Computed values

At the Boltzmann equation in r2SCAN+rVV10 level, PbFCl-type BiOBr shows an off-diagonal share of the lattice thermal conductivity at room temperature from r2SCAN Boltzmann transport of 3.34 %, a lattice thermal conductivity anisotropy ratio κ$_{max}$/κ$_{min}$ at room temperature (BTE, r2SCAN) of 5.04, a lowest principal lattice thermal conductivity at room temperature from the phonon Boltzmann equation with r2SCAN force constants of 0.97 W/m-K, a r2SCAN BTE mode-averaged phonon linewidth normalized by frequency at room temperature of 3.20 % and a direction-averaged lattice thermal conductivity κ$_{L}$ at room temperature from dispersion-corrected r2SCAN of 3.59 W/m-K.
According to Boltzmann equation in r2SCAN, MgSO3 (Pnma) has an off-diagonal share of the lattice thermal conductivity at room temperature from r2SCAN Boltzmann transport of 5.77 %, a lattice thermal conductivity anisotropy ratio κ$_{max}$/κ$_{min}$ at room temperature (BTE, r2SCAN) of 1.31, a lowest principal lattice thermal conductivity at room temperature from the phonon Boltzmann equation with r2SCAN force constants of 6.35 W/m-K, a r2SCAN BTE mode-averaged phonon linewidth normalized by frequency at room temperature of 1.71 % and an avg. lattice thermal conductivity (LTC) at room temperature with the r2SCAN meta-GGA of 7.24 W/m-K.
According to Boltzmann equation in r2SCAN, Ca₂LaO₆Ru (Pc) has an off-diagonal share of the lattice thermal conductivity at room temperature from r2SCAN Boltzmann transport of 20.93 % and a r2SCAN BTE mode-averaged phonon linewidth normalized by frequency at room temperature of 3.18 %.
At the Boltzmann equation in r2SCAN+rVV10 level, Ag₂HgSnTe₄ (I-42m) shows an off-diagonal share of the lattice thermal conductivity at room temperature from r2SCAN Boltzmann transport of 12.01 % and a r2SCAN BTE mode-averaged phonon linewidth normalized by frequency at room temperature of 6.28 %.